| crystal | space group | method | stabilisation energy of the lowest-energy order found (collinear or non-collinear) with respect to the candidate's own magnetic order [meV per magnetic atom] | noncollinear stabilization energy with the crystal structure held fixed [meV per magnetic atom] | angle between the nearest non-collinear spins [°] | E(lowest collinear) − E(noncollinear) [meV per magnetic atom] | energy lowering from the most stable planar or collinear to a non-coplanar spin structure [meV per magnetic atom] | magnetization allowing for noncollinear spins [T] |
|---|---|---|---|---|---|---|---|---|
| MnFeGa2Rh4O12 | Pmm2 | r2SCAN+U | 15.6 | 8.7 | 120 | 15.6 | 0.0 | 0.00 |